First-principles data

reaction of adsorbed Zn(C₂H₅)₂ with adsorbed WOF₄ to form adsorbed Zn(C₂H₅)₂F and WOF₃ on W(110)
functional: harmonic transition-state theory on RPBE//rev-vdW-DF2
remark: an adsorbate has partly split; only an estimate, as no saddle converged; further bonds break past the saddle
log10 of the reverse rate constant in s⁻¹ at 300 °C, per site at unit coverages: -14.3

bond-breaking step CH₃NC(CH₂)NCH₂* → CH₃NC(CH₂)N* + CH₂* on the Al/Cu-terminated (101) slab of θ-CuAl₂
functional: harmonic transition-state theory on rev-vdW-DF2
remark: this method missed its lab check on barriers; a lower minimum than the products' lies just after the saddle
log10 of the reverse rate constant in s⁻¹ at 300 °C, per site at unit coverages: -0.9

reaction Ir(EtCp)(chd)* + O* → Ir(chd)* + cyclo[C(CH2CH3)(O)CHCHCHCH]* on Ir(211), chd: 1,3-cyclohexadiene
functional: harmonic transition-state theory on r2SCAN+rVV10//rev-vdW-DF2
remark: the same calculation in rev-vdW-DF2 missed its lab check on barriers; a much lower path may exist; only an estimate, as no saddle converged
log10 of the reverse rate constant in s⁻¹ at 300 °C, per site at unit coverages: -25.0

reaction Al(EtCp)(CH3)* → Al(EtCp)* + CH3* on Al/Ru-terminated RuAl(110)
functional: harmonic transition-state theory on optB88-vdW//rev-vdW-DF2
remark: the same calculation in rev-vdW-DF2 missed its lab check on barriers
log10 of the reverse rate constant in s⁻¹ at 300 °C, per site at unit coverages: 8.7

the reaction RuCp2* → Ru(Cp)* + (Cp)* on Ru(10-15)
functional: harmonic transition-state theory on rev-vdW-DF2
remark: this method missed its lab check on barriers; an adsorbate's ring lies on the surface, and has nearly left its metal; DFT didn't follow the whole path
log10 of the reverse rate constant in s⁻¹ at 300 °C, per site at unit coverages: -3.1

reaction Mo((CH3)3CN)2(N(CH3)2)(NH2)* → Mo((CH3)3CN)2(HN(CH3)2)(NH)* on Mo/N-terminated β-Mo2N(001)
functional: harmonic transition-state theory on rev-vdW-DF2
remark: this method missed its lab check on barriers
log10(k_−1/s⁻¹), reverse step, T = 300 °C: 9.1

formation of AlH₂* and N(CH₃)₃* from AlH₂(N(CH₃)₃)* on the (111)-oriented Pt surface
functional: harmonic transition-state theory on RPBE//rev-vdW-DF2
remark: a bond is so stretched that an adsorbate may be little more than its pieces; the path may rise further; only an estimate, as no saddle converged; further bonds break past the saddle
log10 of the reverse rate constant in s⁻¹ at 300 °C, per site at unit coverages: -9.9

the reaction RhCp(CO)2* + H* → Rh(CO)2* + CpH* on Rh(100)
functional: harmonic transition-state theory on rev-vdW-DF2
remark: this method missed its lab check on barriers; the saddle is only one stage's, and another may be higher; DFT didn't follow the whole path
log10 of the reverse rate constant in s⁻¹ at 300 °C, per site at unit coverages: 4.0